DFT results

r2SCAN+rVV10 gives a single Ir adatom at an A step (with a square microfacet) of Ru(0001) (remark: this method missed its lab check on metal adatoms; the slab's magnetism may be an artefact) an atomic adsorption energy at the ascending step edge, relative to the free atom (negative if bound) of -7.403 eV.
HSE06 on r2SCAN geometries gives an In atom (neighbours O at 2.05, 2.06, 2.06 and 2.32 Å; H at 2.35 Å; nearest metal Ga at 3.15 Å; 2.35 Å from the defect) at an O vacancy holding one H (charge 0; as H on metal; the missing O was bonded to 3 In and 1 Ga; nearest metals In at 2.1 Å, In at 2.4 Å, Ga at 2.6 Å, In at 3.0 Å and In at 3.0 Å) in amorphous multicomponent oxide with In, Ga and Zn cations in a mole ratio of 4:1:1 (remark: a learned potential made the glass; this form is never the stable one in HSE06) a s-orbital spin population in the atom's PAW sphere of 0.014 electrons, an α minus β p-electron population in the atom's PAW sphere of 0.029 electrons and a local d spin magnetization in the PAW sphere of 0.014 electrons.
RPBE//r2SCAN+rVV10 gives the etch step *Nb + *Br → NbBr(g) (the Nb is an adatom, and takes Br from the terrace) on Nb(110) with a terrace Br coverage of 0.8 nm⁻² (1.23 nm² supercell) (remark: not checked against measurements; its electronic state is in doubt) a ΔEr for forming the adsorbed products, before they desorb of 0.18 eV.
r2SCAN+rVV10 predicts that single In atom on free-standing monolayer 1H-MoS2 with one S of the top layer substituted by O (transition state for permeation through the layer) has a vertical displacement from the sheet midplane, upward positive of 0.02 angstrom, a net Bader charge of In of 0.90 e, a Hirshfeld-partitioned spin magnetization on In of 0.05 Bohr magnetons, a spin moment of the whole cell (N↑ − N↓) of 1 Bohr magnetons, a minimum In–O distance of 2.04 angstrom and a minimum In–S distance of 2.43 angstrom.
CCSD(T)//ωB97X-D3(BJ) predicts that dissociative electron attachment to gas-phase Ir(CO)(NO) producing Ir(NO)⁻ and CO (remark: not checked against measurements; some of this molecule's thresholds have a large triples correction) has a thermodynamic threshold energy at 0 K of 0.84 eV.
transition-state theory with Eckart tunneling on ωB97M-V//ωB97X-D3(BJ) gives the protonolysis channel of the gas-phase MoF6 + CH3CH(CH3)OH reaction leading to Mo(CH3CH(CH3)O)F5 + HF (remark: this method missed its lab check on rates) a log10(k∞/k_coll) at 100 °C of -11.4, a log10(k∞/k_coll) at 200 °C of -10.3, a log10(k∞/k_coll) at 300 °C of -9.6 and a log10(k∞/k_coll) at 400 °C of -9.0.
a collision-limit estimate on ωB97M-V//PBE0-D3(BJ) predicts that the gas-phase reaction [ZnCl(NH2)]2 → 2 ZnCl(NH2) (remark: not checked against measurements) has an upper-bound log10 k(p→∞) at 200 °C, with k in s⁻¹ of 1.4, an upper-bound log10 k(p→∞) at 300 °C, with k in s⁻¹ of 4.6 and an upper-bound log10 k(p→∞) at 400 °C, with k in s⁻¹ of 6.8.
DD-r2SCAN gives a Mo_Zn center in OZn (lowest-energy configuration for each charge state) (remark: not checked against measurements) a ΔV_rel (q = +3, EF = EV) of 17.0 Å³, a relaxation volume in charge state +3 with the Fermi level at the conduction band minimum of 24.4 Å³, a strain derivative of the defect formation energy, dE_f/dε, for biaxial tension in the (001) plane, q = +3, EF at the VBM of -268 meV/%, a strain derivative of the defect formation energy for uniaxial stress along [100] (tensile strain positive), charge state +3, EF at the VBM, minimum over defect orientations of -75 meV/% and a max. dE_f/dε over orientations (uniaxial stress ∥ [100], tensile ε > 0, q = +3, EF = E_VBM) of -70 meV/%.
PBEsol ΔSCF on r2SCAN+rVV10 geometries gives a C atom (in C2H6N; bonded to 3 H and N; one of 2 alike) of the adsorbed product of the step SiMe3(NMe2) → SiMe3* + NMe2* on bare Al(111) surface (at a coverage of 0.91/nm²) (remark: not checked against measurements; the product may have lower forms) a C 1s binding energy plus the adsorbate-free surface's work function, minus the 1s binding energy of C bonded to 3 H and one N in gas-phase Me3SiNMe2 of -1.74 eV.
r2SCAN meta-GGA predicts that an In atom (neighbours O at 2.12, 2.12 and 2.13 Å; nearest metal In at 3.25 Å; 2.36 Å from the defect) with the most spin in its sphere at an O vacancy (charge +1; the missing O was bonded to 3 In and 1 Ga; nearest metals In at 2.3 Å, Ga at 2.3 Å, In at 2.4 Å, In at 2.5 Å and In at 3.6 Å) in amorphous InGaZnO4 of low density (4.75 g/cm³) (remark: a learned potential made the glass; this form is never the stable one in HSE06) has a s-orbital spin population in the atom's PAW sphere of 0.078 electrons, an α minus β p-electron population in the atom's PAW sphere of 0.064 electrons and a local d spin magnetization in the PAW sphere of 0.008 electrons.
RPBE on rescaled r2SCAN geometries gives an unsupported nanowire of diameter 0.55 nm with its axis along [110], made of tetragonal Mo2N (I41/amd) (wire stoichiometry Mo8N4, 12 atoms in the 1D unit cell, temperature 300 K, axial current flow) (remark: not checked against measurements; partly reconstructed from the ideal cut; functionals differ widely on its moments; its moments gain little, and may vanish with more k-points; gapped, so only thermal carriers conduct and the value is very unsure) a ballistic conductance of 0.256 G₀, a ballistic conductance per unit area of 0.0820 ×10¹⁵ S/m², a ballistic conductance per area normalized to the bulk value of 0.0908 and a (σ/τ)/(σ/τ)_bulk at equal constant τ of 0.0211.
GGA-PBEsol gives an isolated Pd atom adsorbed on the clean α-Al2O3(0001) surface (before reaction with the surface) (remark: the same calculation in r2SCAN+rVV10 missed its lab check) a binding energy relative to the free atom (positive = bound) of 1.70 eV.
LAK + Boltzmann transport with a constant mean free path gives OsAl (Pm-3m) (r2SCAN structure) (remark: not checked against measurements) an orbital contribution to the transverse MR ratio (3-axis avg., B·λ = 100 T·nm) of 0.41 %, an orbital contribution to the transverse MR ratio (3-axis avg., B·λ = 1000 T·nm) of 14 %, an orbital magnetoresistance with field parallel to current (average of three axes, B times mean free path = 100 T nm) of 0.10 % and an orbital magnetoresistance with field parallel to current (average of three axes, B times mean free path = 1000 T nm) of 2.5 %.
r2SCAN-D4//ωB97X-D3(BJ) gives the gas-phase dissociation SiEtCl → SiCl + C2H5 (remark: not checked against measurements) a bond dissociation energy at 0 K of 2.68 eV.
DD-RSH-CAM predicts that a Pt_Ti center in anatase O2Ti (I41/amd) (remark: the carriers may be the host's own; a charge may not be stable; a further charge may be stable) has a highest stable charge state of 4 e.
r2SCAN meta-GGA gives an O atom (bonded to 2 In, 1 Ga and 1 Zn at 1.91 to 2.28 Å) in amorphous In-Ga-Zn oxide (In:Ga:Zn = 1:3:6) (defect-free, quenched sample 1) (remark: such values missed their lab check; a learned potential made the glass; the sign means little, as η is near 1) a ¹⁷O NMR quadrupolar coupling parameter C_Q of -2.65 MHz and an EFG tensor asymmetry of 0.94.
ωB97X-D3(BJ) predicts that gaseous RuBr(CO)4⁻ (singlet, anion of: bromotetracarbonylruthenium) has an interatomic distance d(Ru-Br) of 2.595 angstrom, a shortest center-to-ligand Ru-C distance of 1.849 angstrom, a longest centre–ligand distance r_max(Ru–C) of 1.933 angstrom, a narrowest Br–Ru–C angle of 87 deg, a maximum Br–Ru–C valence angle of 180 deg and a θ_min(C–Ru–C) of 93 deg.
r2SCAN+rVV10 gives ZnO (wurtzite), Be content 25% of cation sites (cell and ions relaxed to zero stress, single Zn36Be12O48 SQS cell) (remark: not checked against measurements) a piezoelectrically stiffened longitudinal sound velocity along the c axis of 7.01 km/s.
B2GP-PLYP-D3(BJ)//ωB97X-D3(BJ) gives the reaction AlH2(CF3)(g) → AlH(CF3)(g) + H(g) (remark: not checked against measurements) a bond dissociation energy at 0 K of 3.50 eV.
PBEsol on r2SCAN geometries predicts that the coherent twin boundary on (111) in SiC (F-43m) (a rotation twin, under 3% tensile strain along the plane's normal, counting the work against that constant stress) (remark: not checked against measurements) has a planar fault energy of -24.6 mJ/m².
r2SCAN + harmonic transition-state theory gives dangling bond on a silicon atom with two Si and one O nearest neighbors, in the vicinity of the SiO2/Si(001) interface (1.2 Å into the Si from interface 1, total charge 0, reaction: Si-H + HF → Si-F + H2) (remark: one path at one site in one model; only H's modes are counted; no tunnelling; not checked against measurements) a deuterium kinetic isotope effect (kH/kD) for the backward reaction at 125 °C of 1.5 and a deuterium kinetic isotope effect (kH/kD) for the backward reaction at 400 °C of 1.7.
r2SCAN with spin–orbit coupling + Boltzmann transport with a constant relaxation time predicts that orthorhombic Al5Br2La4 (Cmmm) (at the r2SCAN equilibrium geometry, lattice constants ordered c < a < b) (remark: the same calculation in r2SCAN missed its lab check on Hall coefficients for a constant mean free path; so anisotropic that a polycrystal's value can lie far from the mean) has an ordinary RH at 295 K (H ∥ a, low-field limit, negative if electron-like) of -14.2 ×10⁻¹⁰ m³/C, an ordinary RH at 295 K (H ∥ b, low-field limit, negative if electron-like) of -14.4 ×10⁻¹⁰ m³/C, a low-field ordinary RH (295 K, H ∥ c) of -8.08 ×10⁻¹⁰ m³/C and a directional mean of the ordinary Hall coefficient for ωcτ ≪ 1 at 295 K (RH < 0 for electrons) of -12.2 ×10⁻¹⁰ m³/C.
r2SCAN meta-GGA predicts that Re on Si's site in zinc-blende SiGe (F-43m) (an ordered alloy, net spin 2 μB at charge +1 and 1 μB at charge 0) (remark: one charge would lose its carrier to a band) has a generalised configuration coordinate offset ΔQ between the +1 and 0 charge states of 0.76 amu^½ Å and a largest shift in atomic position between the relaxed +1 and 0 charge states of 0.03 angstrom.
RPBE on rescaled PBEsol geometries gives the type A step (close-packed edge, {100}-type riser) between (111) terraces of CoSi2 (cubic fluorite, unreconstructed, terrace termination: full Si-Co-Si layer, step height: one layer, vicinal plane: (112), terrace width: 8.7 Å, edge: second lowest in PBEsol energy at midpoint μ, least coordinated edge atom: Si (CN 5), edge composition: stoichiometric) (remark: the same calculation in r2SCAN+rVV10 missed its lab check) a step formation energy E_step per unit cell along the step of 1003 meV and a step line energy of 263.3 meV/Å.